First-principles data

Cs$_{2}$KRbAu$_{4}$Se$_{4}$ in Imm2, no. 44; DFT-PBEsol; cell volume per atom 33 Å³ per atom